Simulation summary

- Pd-Al compound PdAl2 (space group Fm-3m, cubic): LDA lowest optical phonon at the zone centre (negative if imaginary) 247.3 cm⁻¹
- L12 Pt3Sn (space group Pm-3m, cubic), +1% (001) biaxial strain: r2SCAN lowest optical phonon at the zone centre (negative if imaginary) 79.72 cm⁻¹
- Nb-Co compound Nb2Co (space group I4/mcm, tetragonal), +3% (110) biaxial strain: r2SCAN density of states within about 0.2 eV of the Fermi level 0.839 states/eV per atom, energy relative to the unstrained cell 17.45 meV/atom, mean in-plane stress, positive in tension 5.879 GPa
- Ta-Ti-Mo compound TaTi2Mo9 (space group Immm, orthorhombic): r2SCAN+SOC density of states within about 0.4 eV of the Fermi level 0.674 states/eV per atom, energy of mixing from TaMo3 and TiMo3 in the Fm-3m structure -3.319 meV/atom